1. GeAt2 [P-3m1, no. 164]: vdW-DF-cx calculated least direct gap 1.19 eV
2. scandium aluminum nitride (Sc4AlN5) [I4/m, no. 87]: r2SCAN volume 10.8 Å³ per atom